Simulation summary

Compound  Space group  System  Functional  ⁶⁹Ga quadrupolar coupling constant C_Q [MHz]  Local spin population from Voronoi analysis [electrons]
GaN (gallium nitride)  -  Mn-F pair (Mn_Ga–F_i), charge 0, spin 3/2, about Cs symmetry, nucleus: Ga with 4 N at 1.93 to 1.94 Å, 3.26 Å from the atom with the most spin, mean of 2 alike  PBEsol on HSE06 geometries  4.06  0.011
β-Ga2O3  C2/m  Mg on Ga's site next to N on O's site, charge +3, spin 1/2, on the O site with 3 Ga at a mean 1.91 Å and the Ga site with 6 O at a mean 2.00 Å, about C1 symmetry, nucleus: Ga with 4 O at 1.79 to 2.03 Å, 2.76 Å from the atom with the most spin  PBEsol on HSE06 geometries  59.1  0.011